{"formula": "Hf-W-Al-Sn compound Hf4W2Al5Sn", "sg": "P2/m", "case": "large pair separation", "xc": "WC", "density of states within about 0.4 eV of the Fermi energy [states/eV per atom]": 0.630}
{"formula": "La-Pt-Ni-Sn compound La3Pt2NiSn3", "sg": "P-62m", "case": "(10-10) surface plane, 13.1 Å thick layer", "xc": "r2SCAN meta-GGA", "E_vac − EF [eV]": 2.76}
{"formula": "La-Fe compound LaFe", "sg": "R-3m", "xc": "HSE06 hybrid DFT", "remark": "doubtful: the result may owe much to the strain of another method's geometry", "largest local magnetic moment (spin contribution) [μB]": 2.813}
{"formula": "Y-Sc-Ir compound YScIr", "sg": "P-62m", "case": "(10-10) surface plane, 12.2 Å thick layer", "xc": "HSE06 hybrid DFT", "E_vac − EF [eV]": 2.88}
{"formula": "Y3PdZn3Si2", "sg": "P-62m", "case": "(10-10) surface, 5.9 Å film", "xc": "HLE17", "E_vac − EF [eV]": 3.39}
{"formula": "La2Ir2Pt2P3 (lanthanum iridium platinum phosphide)", "sg": "I-4m2", "xc": "PET-MAD-S 1.6 (machine-learned potential)", "elastic stiffness c44 [GPa]": 45.67, "Poisson's ratio (Voigt–Reuss–Hill average)": 0.316, "longitudinal acoustic velocity (polycrystalline average) [km s⁻¹]": 4.267, "polycrystalline shear wave velocity [km s⁻¹]": 2.215, "θD from elastic constants [K]": 279.3}
{"formula": "kyanite (Al2SiO5)", "sg": "P-1", "xc": "AM05", "theoretical largest gap near EF [eV]": 5.759, "theoretical E_LUMO − E_HOMO [eV]": 5.759, "expt.": "band gap 9.4 eV (kyanite, 300 K, normal-incidence specular reflectance)"}
{"formula": "NaZr2VF11", "sg": "C2/m", "case": "O substituting for F (site 4 of 5), 1 in 22", "xc": "r2SCAN+rVV10", "substitution energy [eV]": 1.60}
{"formula": "Sc-Ti-Zn compound ScTi2Zn6", "sg": "P6/mmm", "case": "(10-10) surface plane, 19.1 Å thick layer", "xc": "rev-vdW-DF2", "density of states within about 0.2 eV of the Fermi energy [states/eV per atom]": 0.976}
{"formula": "Ga3AlP3Sb", "sg": "R3m", "case": "(11-20) surface plane, 9.9 Å thick layer", "xc": "mBEEF", "E_vac − E_CBM [eV]": 4.34}
{"formula": "InSiO3", "sg": "P-31m", "case": "(11-20) surface plane, 4.8 Å thick layer", "xc": "HISS", "E_vac − E_CBM [eV]": 4.01}
{"formula": "Au-Zn-Al compound Au5Zn2Al2", "sg": "C2/m", "case": "(010) surface plane, 6.5 Å thick layer", "xc": "GAM", "remark": "doubtful: it includes the strain energy of another functional's geometry", "γ_surf [J m⁻²]": 0.76}